Computed values

crystal  symmetry  measured  functional  remark  directionally averaged hole effective mass (harmonic mean) [m0]
Ba3PbW2O6F8  P1  -  r2SCAN  doubtful  4.164
brookite (titania)  -  TiO2 (anatase, I41/amd): hole mass 0.8 m_e  PBEsol  -  1.461